Simulation summary

According to PW6B95-D3(BJ)//ωB97X-D3(BJ), the post-reactive complex in the gas-phase abstraction reaction of Ti(CH3)Cl3 with NH2 to give Ti(CH2)Cl3 and NH3 (multiplicity = 2) (remark: not checked against measurements) has an enthalpy relative to the separated reactants at 298 K of -92.9 kJ mol⁻¹.